Calculated properties

Formula; Space group; Case; Theory; Result
orthorhombic BaB₂S₆; Cmce, orthorhombic; evaluated at temperature T = 300 K; r2SCAN; "lattice thermal conductivity (a) 2.8 W/(m K); lattice thermal conductivity (b) 2.4 W/(m K); lattice thermal conductivity (c) 0.79 W/(m K)"
tetragonal BaYTe₂F; P4/mmm, tetragonal; evaluated at temperature T = 300 K; r2SCAN+rVV10; "lattice thermal conductivity (a) 2.3 W/(m K); lattice thermal conductivity (b) 2.3 W/(m K); lattice thermal conductivity (c) 4.7 W/(m K)"
RbLuS2; R-3m; at 600 K; r2SCAN+rVV10; "lattice thermal conductivity 2.3 W/(m K); isotopically pure lattice thermal conductivity 2.3 W/(m K); lattice thermal conductivity in 100 nm grains 1.9 W/(m K); lattice thermal diffusivity 1.4 mm²/s; isochoric heat capacity 1.59 MJ/(m³ K); heat capacity weighted anharmonic linewidth percent of frequency 3.3"
Na2FeF5; C2/c; at 300 K; r2SCAN+U; "lattice thermal conductivity 1.5 W/(m K); isotopically pure lattice thermal conductivity 1.5 W/(m K); lattice thermal conductivity in 100 nm grains 1.4 W/(m K); lattice thermal diffusivity 0.56 mm²/s; isochoric heat capacity 2.69 MJ/(m³ K); heat capacity weighted anharmonic linewidth percent of frequency 7.7"
tetragonal Cu₂WTe₄ (copper tungsten telluride); P-42m, tetragonal; evaluated at temperature T = 300 K; r2SCAN+rVV10; "lattice thermal conductivity (a) 4.3 W/(m K); lattice thermal conductivity (b) 4.3 W/(m K); lattice thermal conductivity (c) 1.0 W/(m K)"
BeP2; C2/c; at 300 K; r2SCAN; "lattice thermal conductivity (a) 91 W/(m K); lattice thermal conductivity (b) 90 W/(m K); lattice thermal conductivity (c) 79 W/(m K)"
orthorhombic LiCuVO₄; -; evaluated at temperature T = 300 K; r2SCAN; "lattice thermal conductivity (a) 6.7 W/(m K); lattice thermal conductivity (b) 4.8 W/(m K); lattice thermal conductivity (c) 1.9 W/(m K)"
monoclinic Lu₂O₂(O₂); C2/m, monoclinic; evaluated at temperature T = 600 K; r2SCAN; "lattice thermal conductivity (a) 9.9 W/(m K); lattice thermal conductivity (b) 9.6 W/(m K); lattice thermal conductivity (c) 8.1 W/(m K)"